First-principles data

Compound; Space group; Method; Remark; E_mix (ref. CsCl and RbCl, both Fm-3m) [meV atom⁻¹]
CsRbCl2; P4/mmm; PBEsol+D3; doubtful: it includes the strain energy of another functional's geometry; 12.45